Calculated properties

1. CuNaK₂F₆ elpasolite: vdW-DF2 (remark: not the ground state) calculated band gap 0.9 eV
2. ScSb₃Se₃Te₃ (Cm, monoclinic), neutral selenium interstitial, 30-atom cell, chemical potentials of the pure elements: r2SCAN+D3(BJ) E_form 1.4 eV
3. Sn₂TaS₂Se₄ (P3m1, trigonal), nitrogen at the sulfur position (next to 3 Ta), 1/8 substitution: rVV10 substitutional energy 0.7 eV
4. Al₃BP₃As(100) surface (Pmm2, orthorhombic), film thickness 9.2 Å: vdW-DF3-opt2 calculated Eg (direct) 0.698 eV